First-principles data

DFT-HSE06 predicts that diffusion of the Al vacancy along the (01-12) twin boundary in corundum Al2O3 (charge -3) (remark: not checked against measurements; no finite-size charge correction) has a ΔE$_{m}$ ([2$\bar{1}$$\bar{1}$0]) of 0.86 eV, a ΔE$_{m}$ ([01$\bar{1}$$\bar{1}$]) of 0.99 eV and a migration barrier along the easiest direction, referenced to bulk of -1.34 eV.
DFT-r2SCAN predicts that an O atom (bonded to 1 In and 2 Ga; 3.05 Å from the defect) at an O vacancy (charge 0; the missing O was bonded to 2 In and 1 Ga; nearest metals Ga at 1.6 Å, In at 2.2 Å, In at 2.6 Å, Ga at 3.0 Å and In at 3.6 Å) in amorphous indium-gallium oxide (3:1 In:Ga) (remark: not checked against measurements; a learned potential made the glass; with the core hole its sign may differ) has an initial-state O 1s core-level binding energy shift relative to the O average in the defect-free film of 0.20 eV and a defect-induced initial-state shift in the O 1s binding energy of the same atom of -0.01 eV.
r2SCAN-D4//ωB97X-D3(BJ) predicts that the reaction TaFCl$_{3}$(g) + e⁻ → TaCl$_{3}$(g) + F⁻(g) (remark: not checked against measurements; a ground state's spin is unsure) has a 0 K thermochemical threshold energy of 2.68 eV.
ωB97M-V/C-PCM//B3LYP-D4 with no outer waters gives the aqueous half-reaction [MoO2Cl2(H2O)2] + H⁺ + e⁻ ⇌ [MoOCl2(OH)(H2O)2] (remark: the same calculation in ωB97M-V/SMD missed its lab check) a standard reduction potential on the SHE scale of 0.48 V.
RPBE gives interstitial O at the asymmetric 35.4° grain boundary (1 -4 1)/(-11 -4 5) (Σ27) in bcc Mo (site ranked 74 of 87 from the most stable by a learned potential, 0.79 solute atoms per nm²) (remark: not checked against measurements) a segregation energy relative to the most stable bulk Mo site (negative = bound) of -0.31 eV.
ωB97X-D3(BJ) predicts that gaseous InClBr (name: bromochloroindium) has a R_In–Cl of 2.338 angstrom, a R_In–Br of 2.472 angstrom and a ∠Br–In–Cl of 119 degrees.
RPBE//r2SCAN+rVV10 predicts that the etch step *Rh + *Cl → RhCl(g) (the Rh is an adatom, and takes Cl from the terrace) on Rh(111) with 1.0 Cl/nm² on the terrace (simulation cell with a 0.99 nm² cross-section parallel to the surface) (remark: not checked against measurements; its electronic state is in doubt; r2SCAN+rVV10's magnetism here may be an artefact; the open-shell product is less sure) has a max_(i<j) (E$_{j}$ − E$_{i}$) along the reaction path, including desorption of 3.08 eV.
transition-state theory on r2SCAN+rVV10 predicts that the reaction O-[C4H12NSi]* + MoO2Br2 → O-MoOBr2(O[C4H12NSi])* at a full inhibitor layer of bis(dimethylamino)dimethylsilane (bound by SiMe2(NMe2)2 + H* → SiC4H12N* + C2H7N; 2.1 per nm²), less one molecule per cell, on a-SiO$_{2}$ (4.1 OH/nm²) (surface cell area 1.45 nm², p = 10 Pa) (remark: not checked against measurements; an unconfirmed saddle; one patch of a glass that a learned potential made; the reference layer relaxed to a lower form; the slab has a lower form; with estimated vibrations) has a base-10 logarithm of the Arrhenius A factor for reaction from the adsorbed precursor state in s⁻¹ at 400 °C of 13.2 and a log10 of the rate constant from the adsorbed state in s⁻¹ at 400 °C of 0.5.
DD-PBE0 on r2SCAN geometries gives an interstitial Cs atom in amorphous hydrogenated silicon carbonitride, a-SiCN:H, containing 39 at.% H (charge q = +1, E$_{F}$ − E$_{VBM}$ = E$_{g}$/2, mean of the per-cell minimum-energy sites) (remark: not checked against measurements; the glass is a bond-switching model; the glass settled further in some cells) a solution energy (atomic Cs reference) of -1.47 eV.
rev-vdW-DF2 predicts that an ordered monolayer of the thiol C10H5F17S (R-SH → RS* + H*, R = 1H,1H,2H,2H-perfluorodecyl, H* on a surface anion) on bare monoclinic WO3(001) (1.84 molecules per nm², 1 per cell) (remark: this kind of calculation missed its lab check; such changes were mostly too negative; protons moved, so the layer isn't quite the equation's product) has a Φ$_{coated}$ − Φ$_{uncoated}$ (step in E$_{vac}$ at zero band bending) of -0.51 eV.
HSE06 on r2SCAN+rVV10 geometries predicts that Y in place of Al paired with O in place of N at the 180° domain wall on (11-20) in wurtzite AlN (the armchair inversion boundary, charge +1, defect at (0.333, 0.667, 0) and (-0.333, 0.333, 0) of the non-polar parent's cell, one defect per 107 Å² of wall, wall moving held flat) (remark: not checked against measurements; uncorrected for its images' field, which can attract the wall) has a highest overall energy barrier for domain-wall motion past the defect in the easier direction of 2.141 eV and a maximum cumulative energy rise as the domain wall passes the defect, harder direction of 2.182 eV.
RPBE on r2SCAN geometries gives Hf migration by the vacancy mechanism in Ir in Fm-3m (on Ir's site, paired with a vacancy of Ir) (remark: not checked against measurements) an activation energy for migration in three dimensions of 2.34 eV, a highest transition-state energy among the impurity hops, referenced to the ground-state impurity–vacancy complex of 1.55 eV and an impurity–vacancy binding energy (positive if attractive) of 0.02 eV.
unimolecular rate theory on PBE0-D3(BJ) gives gaseous RhO2 (10 Pa in 100 Pa N$_{2}$) (remark: the same calculation in ωB97M-V missed its lab check on main-group rates) a log10 of the total first-order rate constant for one-step unimolecular decomposition, in s⁻¹, at 100 °C of -31.1, a log10 of the total first-order rate constant for one-step unimolecular decomposition, in s⁻¹, at 200 °C of -22.6, a log10 of the total first-order rate constant for one-step unimolecular decomposition, in s⁻¹, at 300 °C of -17.1 and a log10 of the total first-order rate constant for one-step unimolecular decomposition, in s⁻¹, at 400 °C of -13.2.
DFT-HSE06 gives Nb replacing one W atom in an isolated Janus WSSe monolayer of 2H type a stable charge state at midgap Fermi level of -1 e, a highest stable charge state of 0.00 e and a stable charge state, min. of -1 e.
ωB97M-V//ωB97X-D3(BJ) predicts that the gas-phase ion-pair formation e⁻ + InCl2(OPh) → InCl(OPh)⁺ (rearranged) + Cl⁻ + e⁻ (remark: not checked against measurements) has a 0 K thermochemical threshold energy of 7.54 eV.
r2SCAN on HSE06 geometries predicts that interstitial Ti in wurtzite GaN in P63mc (charge +2, spin 1, about C3v symmetry, nucleus: Ga with 4 N at 1.94 to 1.98 Å, 3.79 Å from the atom with the most spin, mean of 3 alike) (remark: the isotropic part lacks core polarization; in a test radical the isotropic part was over 25% off the all-electron value) has a Fermi contact term for ⁶⁹Ga of 12.3 MHz and a dipolar hyperfine coupling T(⁶⁹Ga) (A∥ = A$_{iso}$ + 2T) of 0.41 MHz.
optB88-vdW//rev-vdW-DF2 gives the reaction SiH3OCH(CH2N(CH3)2)(CH3)* → SiH2OCH(CH2N(CH3)2)(CH3)* + H* on Si-terminated NiSi2(111) (remark: the same calculation in rev-vdW-DF2 missed its lab check; it probably has a faster way to split) an activation energy from the adsorbed reactant of 0.87 eV and a saddle-point energy with respect to the gaseous reactant of -0.15 eV.
RPBE predicts that the jump of one host Al atom into a neighboring Al vacancy in OsAl in Pm-3m (3 Å jump with fractional vector 1, 0, 0) (remark: not checked against measurements) has a migration barrier of 2.26 eV.
r2SCAN+rVV10//rev-vdW-DF2 gives dissociation of adsorbed (CH$_{3}$)$_{3}$CNH into (CH$_{3}$)$_{3}$CN* and H* on Si-terminated t-WSi$_{2}$(112) (tetragonal) (remark: the same calculation in rev-vdW-DF2 missed its lab check) an activation energy from the adsorbed reactant of 1.50 eV.
PBE0-D3(BJ) predicts that the gas-phase reaction Ru(acac)2(CO)2 + NH3 → Ru(NH2)(acac)(CO)2 + Hacac (acac: acetylacetonato) (remark: not checked against measurements) has a ΔH_298K for the reaction of 123.9 kJ/mol and an entropy change of the reaction at 298 K and 1 bar of 64 J/(mol K).
r2SCAN+rVV10 predicts that O/NiAl(110) with 8.7 O atoms nm⁻² adsorbed on the originally clean surface (simulation cell with a 0.92 nm² cross-section parallel to the surface) (remark: a rebuilt layer, which a real surface needn't reach; from a provisional projection; r2SCAN+rVV10's magnetism here may be an artefact) has an initial mean ICOHP of intact Al–Ni backbonds, surface Al later bonded to 1 added O of -1.35 eV and a mean ICOHP per intact Al–Ni back bond in the modified surface, surface Al carrying 1 added O of -1.33 eV.
scalar-relativistic MP2 predicts that an isolated pair of neutral C and Sb atoms (lowest electronic state found, relative to the separate atoms) (remark: not checked against measurements) has an interatomic potential at 0.5 Å of 662.2 eV, an interatomic potential at 0.6 Å of 375.5 eV, an interatomic potential at 0.7 Å of 221.3 eV, an interatomic potential at 0.8 Å of 136.1 eV, an interatomic potential at 0.9 Å of 85.98 eV and an interatomic potential at 1 Å of 54.64 eV.
PBE0-D3(BJ) on r2SCAN+rVV10 geometries predicts that one Kr atom in methylated silica glass (SiCOH) with three Si atoms per methyl group (simulation cell Si$_{30}$C$_{10}$O$_{55}$H$_{30}$) (remark: not checked against measurements; the glass is a bond-switching model) has a ΔE$_{sol}$ (free gas → lowest-energy site, negative if exothermic, median over 5 cells) of -0.25 eV.
ωB97M-V//ωB97X-D3(BJ) gives gaseous NiF(dmamp) (name: (1-dimethylamino-2-methyl-2-propoxo)fluoronickel) (remark: spin-contaminated) a Ni 3d character of the orbital vacated on vertical ionization of 27 %, a N 2p character of the orbital vacated on vertical ionization of 26 %, an O 2p character of the orbital vacated on vertical ionization of 25 %, a H 1s character of the orbital vacated on vertical ionization of 6 %, a F 2p character of the orbital vacated on vertical ionization of 5 % and an RMS radius of the orbital vacated by vertical ionization of 1.8 angstrom.